monoclinic Cs4MoF7 (C2/m) / hybrid DFT (HSE06) / largest unsigned sphere-projected magnetic moment among molybdenum sites 1.72 μ_B